Calculated properties

rev-vdW-DF2 gives ordered SnS₀.₅Se₀.₅ [Pmn2₁] a formation energy per atom of -0.53 eV per atom.
SevenNet-0 (machine-learned potential) gives cubic perovskite cesium tin iodide a formation energy per atom of -1.09 eV per atom.
SevenNet-l3i5 (machine-learned potential) gives a freestanding sheet of ordered Mo₀.₂₅W₀.₇₅Se₂ (+1% in-plane biaxial strain) a ΔE vs. the undeformed cell of 2.685 meV atom⁻¹ and a mean in-plane 2D stress (positive = tensile) of 1.322 N/m.
PBE+D3(BJ) gives NaMgAs [P4/nmm] (+2.4% (001) biaxial strain) a ΔE vs. the undeformed cell of 6.503 meV atom⁻¹ and a ⟨σ∥⟩ (tension positive) of 1.729 GPa.
EAM (force field) gives CoFeNi₂ [P4mm] (ε_[001] = -2%, uniaxial) a volume per atom of 11.1 A^3/atom.
LDA predicts that RuIrO₄ [Cmmm] has a formation energy per atom of -1.40 eV per atom.
PBE predicts that wurtzite SnC [P63mc] has a volume per atom of 16.4 A^3/atom.
Stillinger-Weber (force field) gives ordered CdSe₀.₅Te₀.₅ [P3m1] (remark: without LO-TO splitting) a highest-frequency Γ mode without LO–TO splitting of 241 cm⁻¹.
MACE-MPA-0 (machine-learned potential) gives BaHfAl₄ [F-43m] a longitudinal sound speed in the polycrystalline material of 4.678 km s⁻¹, a polycrystalline transverse sound velocity of 2.537 km s⁻¹ and an elastic Debye temperature θD of 306.8 K.
LDA gives Li₂Ag₄O₃ [P-3m1] a density of states N(E) averaged over approximately EF ± 0.2 eV of 0.450 states/eV per atom.
PBEsol gives ordered Mg₀.₅Cd₀.₅Cu₂SiSe₄ [Pm] (-2% (001) biaxial strain) a unit-cell edge length a of 6.373 angstrom, a lattice constant b of 7.797 angstrom, a c of 6.888 angstrom, a mass per unit volume of 5.234 g/cm^3, a nearest-neighbor distance averaged over all atoms of 2.348 angstrom and a shortest Cd nearest-neighbour distance of 2.605 angstrom.
PBE gives ZrMoN₂ [R-3m] (under an applied pressure of 10 GPa) a density of states N(E) averaged over approximately EF ± 0.2 eV of 0.501 states/eV per atom and a ⟨vF⟩ of 5.076 10⁵ m/s.
PBE gives InCu₇O₄ [P2/m] (remark: doubtful: the gap is so narrow that the bands may be inverted) a harmonic mean of the directional hole effective masses of 0.966 m₀.
PBEsol gives Zr₂AlBiTe₂ [P-4m2] (remark: doubtful) a density of states N(E) averaged over approximately EF ± 0.2 eV of 0.233 states/eV per atom.
PBE+D3(BJ) gives ordered In₀.₁₂₅Ga₀.₈₇₅Te [P3m1] (remark: doubtful: the gap is so narrow that the bands may be inverted) a harmonic mean of the directional hole effective masses of 0.110 m₀.
PBE gives MnNbP₂ [P-3m1] (under an applied pressure of 4.5 GPa) a density of states N(E) averaged over approximately EF ± 0.2 eV of 0.558 states/eV per atom, a ⟨vF⟩ of 3.129 10⁵ m/s, a spin polarization around the Fermi energy of -7.21 % and a largest local magnetic moment (spin contribution) of 1.910 μB.
LDA gives wurtzite beryllium selenide (remark: doubtful: it includes the strain energy of another functional's geometry) a formation energy per atom of -0.82 eV per atom.
PBE+U gives CdCo2B2O7 [R3c] a unit-cell edge length a of 4.962 angstrom and a c of 47.12 angstrom.
RPBE gives SnHf2N4 [Imma] (remark: doubtful: it includes the strain energy of another functional's geometry) a formation energy per atom of -0.78 eV per atom.
PBE predicts that Pb2BiAsS6 [C2/m] has a volume per atom of 25.1 A^3/atom.
PBE+D3(BJ) gives ordered Sb₂Se₁.₅Te₁.₅ [Pmn2₁] (+1% (010) biaxial strain) a volume per atom of 29.1 A^3/atom.
LDA predicts that cubic double perovskite ScPb₂SbO₆ has a calculated Eg of 2.39 eV.
MACE-MPA-0 (machine-learned potential) gives GdSeS [P4/nmm] a volume per atom of 21.8 A^3/atom.
PBE+U predicts that GdPd₃P [P4/nmm] has a net magnetic moment μ of 1.43 μB per atom.